crystal	space group	case	method	result
Zn₂MgTe₃	C222₁, no. 20	(110) slab, 5.9 Å film	HLE16	electron affinity 4.3 eV
β-Sr2SiO4	P21/c	Re substituting for Sr (17-fold site), 1 in 16	HSE06	computed largest Eg near the Fermi energy 2.351 eV; computed energy separation between the highest filled and lowest empty states 2.351 eV; M_tot per cell 3 μ_B